D022 TaAl3 [I4/mmm], (100) surface, 7.7 Å film by RPBE -> density of states N(E) averaged over approximately E_F ± 0.2 eV 0.495 states/eV per atom
Be3HgS2Se2 [R3m], (11-20) surface, 5.5 Å film by PET-OMAD-S (machine-learned potential) -> surface energy γ 0.33 J m⁻²
CoNi [P-6m2], (11-20) surface, 7.3 Å film by DFT (PBEsol) -> density of states N(E) averaged over approximately E_F ± 0.2 eV 1.427 states/eV per atom, spin polarization near E_F -73.56 %, maximum atom-resolved spin moment 1.970 Bohr magnetons
GaIn2Sb3Te9, atomically thin sheet by PBE0@PBE (remark: doubtful) -> E_vac − E_CBM 4.25 eV
AlGaO3 [R3c] by DFT (PBEsol) -> compression modulus 230 GPa
NbP (110) surface [I4_1md], 7.1 Å thick layer by revPBE (remark: doubtful: it includes the strain energy of another functional's geometry) -> surface energy γ 2.02 J m⁻²
WC-type MoP (11-20) surface, 8.0 Å thick layer by DFT-LDA -> density of states N(E) averaged over approximately E_F ± 0.2 eV 0.942 states/eV per atom
Ga2AlN3 [P3m1], (11-20) surface, 9.5 Å film by DFT (PBEsol) -> average distance from each atom to its closest neighbor 1.877 Å, geometric slab thickness excluding atomic radii 8.040 Å, shortest interatomic contact 1.795 Å
trigonal BaSi2 (11-20) surface [P-3m1], 8.2 Å thick layer by r2SCAN meta-GGA (remark: doubtful: it includes the strain energy of another functional's geometry) -> surface energy γ 0.50 J m⁻²
full-Heusler Co2CrSi (110) surface, 5.9 Å thick layer by optB88-vdW (remark: doubtful: it includes the strain energy of another functional's geometry) -> surface energy γ 2.32 J m⁻²
chalcopyrite CuInS2 by DFT (PBEsol) -> theoretical HOMO-LUMO gap 0.020 eV, theoretical largest energy gap near the Fermi level 0.259 eV [lab value: band gap = 1.53 eV (chalcopyrite)]
Fe4Co [I4/m] by r2SCAN meta-GGA -> density of states N(E) averaged over approximately E_F ± 0.2 eV 0.466 states/eV per atom, spin polarization near E_F -47.25 %, maximum atom-resolved spin moment 2.814 Bohr magnetons
δ-HfN, neutral interstitial oxygen, 32-site supercell, μ_N at the N-rich limit by SevenNet-l3i5 (machine-learned potential) -> defect formation enthalpy ΔH_f -0.66 eV
Hf3Zr3C2N4 [Pm] by DFT-LDA -> density of states N(E) averaged over approximately E_F ± 0.4 eV 0.274 states/eV per atom
ordered K0.75Na0.25H [Pm-3m] by DFT (PBEsol) -> compression modulus 16 GPa
SnSi2Ge3 [P3m1], V substituting for Sn, 1 in 4 by DFT (PBE) -> cell parameter a 4.023 Å, c 10.18 Å, average nearest-neighbor distance at the 4-coordinate dopant site 2.452 Å, change in average atomic volume -2.771 %
SnSi2C3 [P3m1], Ga substituting for Sn, 1 in 4 by SevenNet-0 (machine-learned potential) -> energy of substitution -0.83 eV
GeMg2O6Si [R3], indium dopant on a silicon site, sublattice concentration 1/4 by r2SCAN meta-GGA -> net spin magnetization integrated over the cell 0.999 Bohr magnetons, maximum atom-resolved spin moment 0.084 Bohr magnetons
ordered Ga0.8Al0.2P [I-4m2] by DFT (PBEsol) -> cell parameter a 3.851 Å, c 27.20 Å
CGe2Si3 [P3m1], phosphorus dopant on a carbon site, 1 in every 4, with +2.25% equibiaxial strain parallel to (0001) in the ordered crystal's frame by DFT (PBEsol) -> density of states N(E) averaged over approximately E_F ± 0.4 eV 0.142 states/eV per atom
chalcopyrite CdGeAs2 [I-42d], (110) surface, 4.2 Å film by HSE06+D3(BJ) -> theoretical band gap E_g 1.55 eV [lab value: bulk CdGeAs2 (I-42d): band gap = 0.53 eV]
Ag4WO4 [I4/mmm] by PET-OMat-S (machine-learned potential) -> C44 0.99 GPa, Poisson's ratio ν_H in the Hill approximation 0.435
InScAl2O6 [P21/c], (010) surface, 7.7 Å film by DFT-LDA -> E_vac − E_VBM 6.62 eV
P-AuBr, atomically thin sheet, 3-layer slab by DFT-LDA (remark: doubtful) -> hole effective mass m_h* harmonically averaged over directions 0.690 m₀